Simulation summary

compound & space group & system & theory & remark & result \\
\hline
hafnium niobium titanium carbide (HfNbTi2C4) & Cm & - & r2SCAN meta-GGA & - & E_form -0.98 eV/atom \\
strontium titanium tin oxide (Sr3Ti2SnO9) & P-3m1 & neutral Ti on the Sr site (TiSr) (site 1 of 2), vs. pure elements, 30 atoms/cell & r2SCAN meta-GGA & doubtful: the cell isn't fully relaxed & defect formation enthalpy ΔHf 4.37 eV \\